DFT results

[HSE06 + transition-state theory with a kT/h prefactor] normal Si–Si bond in the vicinity of the Si0.75Ge0.25(001)/SiO2 interface (Si0.75Ge0.25 at the in-plane lattice constant of Si), 1.5 Å into the Si0.75Ge0.25 from interface 1, total charge 0, reaction: Si-Si + HF → Si-F + H-Si (remark: one path at one site in one model; more than one step, with one saddle converged; not checked against measurements): log10(k_rev/s⁻¹) with zero-point energy correction at 125 °C = -9.0, log10(k_rev/s⁻¹) with zero-point energy correction at 400 °C = 0.2
[PBEsol on HSE06 geometries] wurtzite AlN (space group P63mc), O on N's site next to Zr on Al's site, charge -1, spin 1/2, about Cs symmetry, nucleus: N with 4 Al at 1.89 to 1.92 Å, 3.51 Å from the atom with the most spin, mean of 2 alike: a_iso(¹⁴N) = 8.59 MHz, ¹⁴N dipolar HFCC A_dip (A∥ = A_iso + 2A_dip) = 0.65 MHz, ¹⁴N quadrupole coupling constant e²qQ/h = 0.24 MHz, spin-up minus spin-down electron count in the atom's Voronoi cell = 0.024 electrons
[harmonic transition-state theory on rev-vdW-DF2] *SiH3SiH2 decomposition to *SiH3 + *SiH2 over the Si-terminated (110) facet of Mo3Si already covered by 4.4 Cl adatoms per nm², in-plane cell area 1.35 nm² (remark: this method missed its lab check on clean surfaces' barriers): log10 of the reverse rate coefficient in s⁻¹ per surface site at 300 °C, for unit coverages of the reacting species = 5.2
[PBEsol] polar orthorhombic (Pca21) HfO2 with Sr on 3.12% of the cation sites and Ta on 6.25% of the cation sites, stress-free, one quasi-random Hf29Ta2SrO64 cell: average low-frequency dielectric constant at constant strain = 23.2, clamped static relative permittivity along a (long axis) = 20.8, ε22(0), electronic plus ionic, at fixed strain = 25.9, ε33^S (static, polar axis c) = 22.8
[harmonic transition-state theory on optB88-vdW//rev-vdW-DF2] splitting of SiH2Cl2* into SiHCl2* and H* on Si-terminated RhSi(011) in the MnP structure type, indexed with b < a < c, precovered by 12.6 Si per square nanometre, in-plane cell area 1.58 nm² (remark: the same calculation in rev-vdW-DF2 missed its lab check on clean surfaces' barriers; the search may have missed a lower arrangement of the layer): log10 of the forward rate coefficient in s⁻¹ at 200 °C = 6.7, log10 of the forward rate coefficient in s⁻¹ at 300 °C = 7.5, log10 of the forward rate coefficient in s⁻¹ at 400 °C = 8.1, log10 of the reverse rate coefficient in s⁻¹ per surface site at 300 °C, for unit coverages of the reacting species = 1.6, log10 of the reactive sticking coefficient at 300 °C = -4.0
[r²SCAN on r²SCAN+rVV10 geometries] bare cubic TaN(100), distorted, surface Ta atom (bonded to 5 N, and to N of the adsorbate; 0.7 Å below the adsorbate-free surface's top heavy atom) beside intact adsorbed trisilylamine, coverage 0.65 per nm² (remark: the thin slab distorts; the surface is metastable, as it has a lower form; at best metastable, as a reacted form is lower; a bond of the surface opens): ground-state q_Bader(Ta) = 1.67 e, Q_Bader of Ta (final state, incl. core-hole charge) = 1.16 e
[r²SCAN+rVV10//rev-vdW-DF2] reaction CH3OH* → CH3* + OH* on Ru(10-15) precovered with 1.2 dmbd per nm², 1.69 nm² cell, dmbd: 2,3-dimethylbutadiene (remark: the same calculation in rev-vdW-DF2 missed its lab check on clean surfaces' barriers; the clean surface was searched harder than the layer; the clean surface's cell may differ in width): transition-state energy relative to that on the clean surface, both referenced to the gas phase = 0.20 eV
[HSE06 on r²SCAN geometries] a-InGaZnO (In:Ga:Zn = 5:1:6), O atom (bonded to 1 In and 3 Zn at 1.96 to 2.16 Å), quenched, defect-free, sample ID 7 (remark: such values missed their lab check; a learned potential made the glass): ¹⁷O C_Q = -2.50 MHz